Calculated properties

According to transition-state theory on rev-vdW-DF2//r²SCAN+rVV10, the reaction BuSH → SH* + C4H9* (BuSH = butanethiol) on bare Cu(100) slab (1.01 nm² surface unit cell, gas-phase pressure of 10 Pa) (remark: this method missed its lab check on sticking probabilities; the product can fall back, so it assumes a further step that takes 1 s; with estimated vibrations) has a base-10 logarithm of the per-site net rate in s⁻¹ at 150 °C, assuming no competing reactions of 0.3, a base-10 logarithm of the per-site net rate in s⁻¹ at 250 °C, assuming no competing reactions of -1.8, a base-10 logarithm of the per-site net rate in s⁻¹ at 350 °C, assuming no competing reactions of -3.7 and a base-10 logarithm of the per-site net rate in s⁻¹ at 450 °C, assuming no competing reactions of -5.0.